Calculated properties

## free pair of neutral oxygen and iodine atoms, lowest-lying state found, central collision (b = 0), energy in the centre-of-mass frame
scalar-relativistic r²SCAN results
remark: not checked against measurements
distance of closest approach (at 1000 eV): 0.4742 Å
distance of closest approach (at 3000 eV): 0.3072 Å

## free pair of neutral titanium and thallium atoms, lowest-lying state found, central collision (b = 0), energy in the centre-of-mass frame
scalar-relativistic r²SCAN results
remark: not checked against measurements; r2SCAN's free Ti atom has a configuration that isn't the lowest in CCSD(T); lacks spin-orbit coupling, which matters here
distance of closest approach (at 1 eV): 2.103 Å
distance of closest approach (at 3 eV): 1.968 Å
distance of closest approach (at 10 eV): 1.728 Å
distance of closest approach (at 30 eV): 1.451 Å
distance of closest approach (at 100 eV): 1.144 Å

## an isolated pair of neutral V and Rb atoms, lowest electronic state found, head-on collision, by centre-of-mass energy
scalar-relativistic PBE0 results
remark: not checked against measurements
distance of closest approach (at 1000 eV): 0.565 Å
distance of closest approach (at 3000 eV): 0.3897 Å

## free pair of neutral carbon and oxygen atoms, lowest-lying state found, central collision (b = 0), energy in the centre-of-mass frame
scalar-relativistic r²SCAN results
remark: not checked against measurements
distance of closest approach (at 1 eV): 0.825 Å
distance of closest approach (at 3 eV): 0.808 Å
distance of closest approach (at 10 eV): 0.762 Å
distance of closest approach (at 30 eV): 0.680 Å
distance of closest approach (at 100 eV): 0.542 Å
distance of closest approach (at 300 eV): 0.3823 Å

## free pair of neutral calcium and lead atoms, lowest-lying state found, central collision (b = 0), energy in the centre-of-mass frame
scalar-relativistic ωB97M-V results
remark: not checked against measurements
distance of closest approach (at 300 eV): 0.895 Å
distance of closest approach (at 1000 eV): 0.646 Å
distance of closest approach (at 3000 eV): 0.4542 Å

## an isolated pair of neutral S and Sr atoms, lowest electronic state found, head-on collision, by centre-of-mass energy
scalar-relativistic CCSD(T) results
remark: not checked against measurements
distance of closest approach (at 1 eV): 1.895 Å
distance of closest approach (at 3 eV): 1.811 Å
distance of closest approach (at 10 eV): 1.624 Å
distance of closest approach (at 30 eV): 1.350 Å
distance of closest approach (at 100 eV): 1.055 Å
distance of closest approach (at 300 eV): 0.782 Å

## free pair of neutral phosphorus and arsenic atoms, lowest-lying state found, central collision (b = 0), energy in the centre-of-mass frame
scalar-relativistic CCSD(T) results
remark: not checked against measurements
distance of closest approach (at 1 eV): 1.585 Å
distance of closest approach (at 3 eV): 1.533 Å
distance of closest approach (at 10 eV): 1.410 Å
distance of closest approach (at 30 eV): 1.223 Å
distance of closest approach (at 100 eV): 0.950 Å
distance of closest approach (at 300 eV): 0.712 Å

## free pair of neutral boron and rubidium atoms, lowest-lying state found, central collision (b = 0), energy in the centre-of-mass frame
scalar-relativistic PBE0 results
remark: not checked against measurements
distance of closest approach (at 1 eV): 1.905 Å
distance of closest approach (at 3 eV): 1.686 Å
distance of closest approach (at 10 eV): 1.366 Å
distance of closest approach (at 30 eV): 1.095 Å
distance of closest approach (at 100 eV): 0.817 Å
distance of closest approach (at 300 eV): 0.572 Å

## free pair of neutral sulfur and iridium atoms, lowest-lying state found, central collision (b = 0), energy in the centre-of-mass frame
scalar-relativistic Hartree-Fock results
remark: not checked against measurements
distance of closest approach (at 300 eV): 0.827 Å
distance of closest approach (at 1000 eV): 0.590 Å
distance of closest approach (at 3000 eV): 0.4161 Å

## an isolated pair of neutral Fe and Ag atoms, lowest electronic state found, head-on collision, by centre-of-mass energy
scalar-relativistic LDA results
remark: not checked against measurements
distance of closest approach (at 1000 eV): 0.604 Å
distance of closest approach (at 3000 eV): 0.4292 Å

## free pair of neutral nickel and palladium atoms, lowest-lying state found, central collision (b = 0), energy in the centre-of-mass frame
scalar-relativistic Hartree-Fock results
remark: not checked against measurements
distance of closest approach (at 1 eV): 1.999 Å
distance of closest approach (at 3 eV): 1.828 Å
distance of closest approach (at 10 eV): 1.589 Å
distance of closest approach (at 30 eV): 1.340 Å
distance of closest approach (at 100 eV): 1.058 Å
distance of closest approach (at 300 eV): 0.822 Å

## free pair of neutral sulfur and cadmium atoms, lowest-lying state found, central collision (b = 0), energy in the centre-of-mass frame
scalar-relativistic r²SCAN results
remark: not checked against measurements
distance of closest approach (at 1000 eV): 0.562 Å
distance of closest approach (at 3000 eV): 0.382 Å

## free pair of neutral krypton and rubidium atoms, lowest-lying state found, central collision (b = 0), energy in the centre-of-mass frame
scalar-relativistic Hartree-Fock results
remark: not checked against measurements
distance of closest approach (at 1 eV): 2.735 Å
distance of closest approach (at 3 eV): 2.368 Å
distance of closest approach (at 10 eV): 1.972 Å
distance of closest approach (at 30 eV): 1.601 Å
distance of closest approach (at 100 eV): 1.196 Å
distance of closest approach (at 300 eV): 0.889 Å

## free pair of neutral germanium atoms, lowest-lying state found, central collision (b = 0), energy in the centre-of-mass frame
scalar-relativistic PBE0 results
remark: not checked against measurements
distance of closest approach (at 1000 eV): 0.581 Å
distance of closest approach (at 3000 eV): 0.4046 Å

## an isolated pair of neutral Mg and Sr atoms, lowest electronic state found, head-on collision, by centre-of-mass energy
scalar-relativistic Hartree-Fock results
remark: not checked against measurements
distance of closest approach (at 1000 eV): 0.4938 Å
distance of closest approach (at 3000 eV): 0.321 Å

## free pair of neutral chromium and tin atoms, lowest-lying state found, central collision (b = 0), energy in the centre-of-mass frame
scalar-relativistic ωB97M-V results
remark: not checked against measurements
distance of closest approach (at 1 eV): 2.042 Å
distance of closest approach (at 3 eV): 1.894 Å
distance of closest approach (at 10 eV): 1.656 Å
distance of closest approach (at 30 eV): 1.405 Å
distance of closest approach (at 100 eV): 1.116 Å
distance of closest approach (at 300 eV): 0.847 Å

## free pair of neutral neon and silver atoms, lowest-lying state found, central collision (b = 0), energy in the centre-of-mass frame
scalar-relativistic PBE0 results
remark: not checked against measurements
distance of closest approach (at 1000 eV): 0.4884 Å
distance of closest approach (at 3000 eV): 0.3203 Å

## free pair of neutral bromine and hafnium atoms, lowest-lying state found, central collision (b = 0), energy in the centre-of-mass frame
scalar-relativistic Hartree-Fock results
remark: not checked against measurements
distance of closest approach (at 300 eV): 0.916 Å
distance of closest approach (at 1000 eV): 0.675 Å
distance of closest approach (at 3000 eV): 0.499 Å

## an isolated pair of neutral Ca and Nb atoms, lowest electronic state found, head-on collision, by centre-of-mass energy
scalar-relativistic PBE0 results
remark: not checked against measurements
distance of closest approach (at 1000 eV): 0.567 Å
distance of closest approach (at 3000 eV): 0.3883 Å

## free pair of neutral tellurium atoms, lowest-lying state found, central collision (b = 0), energy in the centre-of-mass frame
scalar-relativistic ωB97M-V results
remark: not checked against measurements
distance of closest approach (at 1 eV): 2.063 Å
distance of closest approach (at 3 eV): 1.984 Å
distance of closest approach (at 10 eV): 1.816 Å
distance of closest approach (at 30 eV): 1.584 Å
distance of closest approach (at 100 eV): 1.279 Å
distance of closest approach (at 300 eV): 1.013 Å

## free pair of neutral bromine atoms, lowest-lying state found, central collision (b = 0), energy in the centre-of-mass frame
scalar-relativistic CCSD(T) results
remark: not checked against measurements
distance of closest approach (at 1000 eV): 0.615 Å

## an isolated pair of neutral C and Rb atoms, lowest electronic state found, head-on collision, by centre-of-mass energy
scalar-relativistic PBE0 results
remark: not checked against measurements
distance of closest approach (at 1 eV): 1.799 Å
distance of closest approach (at 3 eV): 1.596 Å
distance of closest approach (at 10 eV): 1.323 Å
distance of closest approach (at 30 eV): 1.083 Å
distance of closest approach (at 100 eV): 0.832 Å
distance of closest approach (at 300 eV): 0.598 Å

## free pair of neutral aluminum and iridium atoms, lowest-lying state found, central collision (b = 0), energy in the centre-of-mass frame
scalar-relativistic LDA results
remark: not checked against measurements; lacks spin-orbit coupling, which matters here
distance of closest approach (at 1 eV): 1.642 Å
distance of closest approach (at 3 eV): 1.584 Å
distance of closest approach (at 10 eV): 1.448 Å
distance of closest approach (at 30 eV): 1.260 Å
distance of closest approach (at 100 eV): 1.018 Å

## free pair of neutral yttrium and silver atoms, lowest-lying state found, central collision (b = 0), energy in the centre-of-mass frame
scalar-relativistic CCSD(T) results
remark: not checked against measurements; less sure, as one determinant describes the pair poorly
distance of closest approach (at 30 eV): 1.437 Å